Simulation summary

* α-quartz SiO2(0001) with a silanol number of 9.7 OH/nm² (all geminal), etch step (*O)2SiCl2 + HF(g) → (*O)SiCl2F + *OH (HF breaking the Si-O back bond), computational cell spanning 1.44 nm² in the surface plane: transition-state theory on HSE06-D3(BJ)//r2SCAN+rVV10 with a CCSD(T) cluster correction (remark: r2SCAN+rVV10 missed its lab check on barriers) base-10 logarithm of the reaction rate in s⁻¹ per unoccupied site, starting from the gaseous reactant at 1 Torr and 25 °C -20.4, base-10 logarithm of the reaction rate in s⁻¹ per unoccupied site, starting from the gaseous reactant at 1 Torr and 250 °C -10.6, base-10 logarithm of the reaction rate in s⁻¹ per unoccupied site, starting from the gaseous reactant at 1 Torr and 600 °C -5.4, log₁₀ of the surface reaction rate constant k (s⁻¹) from the adsorbed state at 25 °C -16.6, log₁₀ of the surface reaction rate constant k (s⁻¹) from the adsorbed state at 250 °C -4.2, log₁₀ of the surface reaction rate constant k (s⁻¹) from the adsorbed state at 600 °C 2.5
* SiMe2Cl2 adsorbed on hydroxylated monoclinic ZrO2(-111), with 4.5 bridging OH per nm², coverage 0.75 per nm², intact: rev-vdW-DF2//r2SCAN+rVV10 (remark: not checked against measurements; partly dissociated, with a bond stretched by over 18%; at best metastable, as a reacted form is lower in r2SCAN+rVV10; a bond of the surface opens) adsorption energy, negative when adsorption is favourable -0.64 eV
* Si2N2O (Cmc21), point defect Fe(Si), charge -1, spin 5/2, about C1 symmetry, nucleus: Si with 1 O at 1.63 Å and 3 N at 1.67 to 1.74 Å, 2.99 Å from the atom with the most spin: PBEsol on HSE06 geometries (remark: the isotropic part lacks core polarization) ²⁹Si a_iso -3.74 MHz, ²⁹Si anisotropic HFCC A_aniso (A∥ = A_iso + 2A_aniso) -0.52 MHz
* InGaZnO4 (P2/m), (Ga(Zn)–Li(Zn)) defect complex, ordered cation sublattice, most stable configuration taken separately for each charge state: HSEsol (remark: not checked against measurements) defect relaxation volume in charge state +1 at E_F = E_VBM -0.6 Å³, charge-state +1 relaxation volume, Fermi level pinned to the conduction band edge 3.0 Å³
* reaction Mo(C6H6)2(g) → Mo(C6H6)(g) + C6H6(g): r2SCAN-D4//ωB97X-D3(BJ) (remark: not checked against measurements) 0 K bond dissociation energy 3.53 eV
* reaction BCl2(OSiH3)(g) + e⁻ → BCl(OSiH3)⁺(g) + Cl(g) + 2e⁻: PBE0-D3(BJ)//ωB97X-D3(BJ) (remark: not checked against measurements) thermochemical threshold E_th(0 K) 11.55 eV
* SiF2(O2CH) + F channel of gas-phase SiF3(O2CH) dissociation: ωB97M-V//ωB97X-D3(BJ) (remark: not checked against measurements) 0 K bond dissociation energy 6.79 eV
* MoH2F⁻ formation by electron attachment to gas-phase MoH2F2 with loss of a neutral fluorine atom: PBE0-D3(BJ)//ωB97X-D3(BJ) (remark: not checked against measurements; a ground state's spin is unsure) thermochemical threshold E_th(0 K) 3.84 eV